First-principles data

orthorhombic Hf3AlN in No. 63, face: (0 1 0), rich: Al by r2SCAN meta-GGA => surface energy of the lowest termination of (010) at the Al-rich limit 2.11 J/m²